## isolated neutral Zn–Pd atom pair, lowest electronic state found, spin-unrestricted
scalar-relativistic PBE0 results
remark: unlike r2SCAN's
net number of unpaired spins (0.3 Å apart): 2

## bare Ru(0001), HfCl4 adsorbed on a full inhibitor layer of 1,2,4-triazole (bound by triazole → C2H3N3*; 3.8 per nm²), less one molecule per cell,, 1.57 nm² cell, gas at 10 Pa
transition-state theory on optB88-vdW//r2SCAN+rVV10 results
remark: not checked against measurements; with estimated vibrations
log10 of the equilibrium fractional coverage by the intact molecule, ignoring reactions (250 °C): 0.0

## amorphous InGaZnO4 with a low mass density of 5.53 g cm⁻³, In atom (bonded to 5 O at 2.04 to 2.23 Å), defect-free, quenched sample 8
r2SCAN meta-GGA results
remark: such values missed their lab check, which had only other elements; a learned potential made the glass; the sign means little, as η is near 1
quadrupole coupling C_Q of ¹¹⁵In: 248 MHz
field-gradient asymmetry η: 0.94

## CoCl2(10-14), reaction Co* + 2 Cl* + 2 HCOOH(g) → Co vacancy + Co(HCOO)2(g) + 2 HCl(g) at a top Co atom (originally bonded to 5 Cl), 1.49 nm² cell
r2SCAN+rVV10 results
remark: this method missed its lab check on which materials etch
overall reaction energy per atom removed: 3.21 eV

## asymmetric 52.2° grain boundary (5 -11 3)/(-5 -9 7) (Σ31) in L12 Al3Sc
RPBE results
remark: not checked against measurements
grain boundary energy: 0.88 J/m²

## γ-Nb4N3 (I4/mmm, No. 139), r2SCAN structure
PBEsol + Boltzmann transport with a constant relaxation time results
remark: the same calculation in r2SCAN missed its lab check on Hall coefficients for a constant mean free path; a component's sign depends on the scattering that is assumed
ordinary weak-field Hall coefficient at 295 K (negative if electron-like) (field along a): 0.299 ×10⁻¹⁰ m³/C
ordinary weak-field Hall coefficient at 295 K (negative if electron-like) (field along c): -0.605 ×10⁻¹⁰ m³/C
ordinary weak-field Hall coefficient at 295 K (negative if electron-like) (averaged over directions): -0.002 ×10⁻¹⁰ m³/C

## amorphous In-Ga-Zn-O (In:Ga:Zn = 1:2:1), O atom (bonded to 2 In and 2 Zn; 2.94 Å from the defect) at interstitial H (charge +1; as a hydroxyl; nearest metals Zn at 2.4 Å, In at 2.6 Å, In at 2.6 Å, Ga at 2.9 Å and Ga at 3.0 Å)
r2SCAN meta-GGA results
remark: such values missed their lab check; a learned potential made the glass
quadrupole coupling C_Q of ¹⁷O: 1.86 MHz
field-gradient asymmetry η: 0.87

## layered hexagonal (held flat) Al0.75Sc0.25N with Y on 16.7% of the cation sites, clamped to the wurtzite phase's (0001) plane at +1% biaxial strain, one quasi-random Al28Sc12Y8N48 cell
DFT (PBEsol) results
remark: not checked against measurements
lattice constant a: 3.392 Å
lattice constant c: 4.563 Å

## BBB* dissociation to B2* + B* at the (111) surface of rhodium
harmonic transition-state theory on rev-vdW-DF2 results
remark: this method missed its lab check on barriers
log10 of the forward rate constant in s⁻¹ (200 °C): 6.7
log10 of the forward rate constant in s⁻¹ (300 °C): 7.8
log10 of the forward rate constant in s⁻¹ (400 °C): 8.6
log10 of the backward rate constant in s⁻¹ (300 °C, per site at unit coverages): 8.4

## cubic NiAl (nickel monoaluminide) (Pm-3m, No. 221), point defect P_i, most stable site, P next to 4 Ni and 4 Al
r2SCAN meta-GGA results
shortest P-Ni distance: 2.07 Å
shortest P-Al distance: 2.15 Å
distance of P from the nearest ideal Al site: 1.54 Å

## gaseous B(OMe), name: methoxoboron
ωB97X-D3(BJ) results
B-O distance: 1.286 Å

## gaseous PMe3, name: trimethylphosphine
ωB97X-D3(BJ) results
zero-point energy: 3.090 eV